DFT results

crystal; space group; case; functional; specific surface energy [J/m^2]
Ge₂SiN₄; P2₁/m, monoclinic; (010) surface, film 4.6 angstroms in thickness; MACE-MPA-0 (machine-learned potential); 1.97
GaAlNAs; R3m, rhombohedral; (112̄0) surface, film 7.1 angstroms in thickness; PET-OMat-S (machine-learned potential); 0.10